First-principles data

Compound & Case & Functional & Remark & Result \\
\hline
interstitial H in amorphous Sn-Zn oxide (Sn:Zn = 1:2) & mean over sites & HISS & a learned potential made the glass; not checked against measurements & minimum one-hop energy barrier, proton to another O atom, q = +1 0.72 eV \\
chlorine incorporated in place of oxygen in an amorphous InGaZnO4 network quenched at 3 kelvin per picosecond & site-averaged & HISS & a learned potential made the glass; not checked against measurements; a lower hop is often missed; one hop doesn't show how mobile it is; the sites that gave a value needn't be typical & lowest single-hop migration barrier of Cl, charge +1 2.29 eV \\
a-In-Hf-Zn-O (In:Hf:Zn = 3:1:2) containing an H_i defect & averaged over 3 sites surrounded by 2 Zn & HSE06 & a learned potential made the glass; not checked against measurements; in r2SCAN it would probably ionise first at some sites & minimum barrier for a single hop converting M–H to hydroxyl, q = -1 1.59 eV \\
interstitial H in non-crystalline In-Ge oxide of metal ratio In:Ge = 5:1 & mean over 13 sites with 3 In around the hydroxyl's O & HSE06 & a learned potential made the glass; not checked against measurements & minimum one-hop energy barrier, proton to another O atom, q = +1 0.75 eV \\
interstitial Cl in non-crystalline Ga-Zn oxide of metal ratio Ga:Zn = 1:2 & site-averaged & HISS & a learned potential made the glass; not checked against measurements; a lower hop is often missed; one hop doesn't show how mobile it is & lowest single-hop migration barrier of Cl, charge -1 0.90 eV \\
a-In-Ga-Zn-O (In:Ga:Zn = 1:1:2) containing an O_i defect & mean over 3 sites with 1 In + 1 Ga + 1 Zn around the defect's anion & HSE06 & a learned potential made the glass; not checked against measurements; it may sooner change its charge at some sites; a lower hop is often missed & lowest single-hop barrier (charge -2, the spare oxide ion moves on) 0.85 eV \\
a-In-Ga-Zn-O (In:Ga:Zn = 3:2:1) containing an O_i defect & site-averaged & r2SCAN & a learned potential made the glass; not checked against measurements; it may sooner change its charge at some sites; a lower hop is often missed & lowest single-hop barrier (charge -2, the spare oxide ion moves on) 0.78 eV \\
a-In-Sn-Zn-O (In:Sn:Zn = 3:1:2) containing an H_i defect & site-averaged & HSE06 & a learned potential made the glass; not checked against measurements; in r2SCAN it would probably ionise first at some sites; a larger cell would probably lower r2SCAN's barrier at some sites & lowest barrier for a single H hop between metal atoms, charge state -1 0.82 eV \\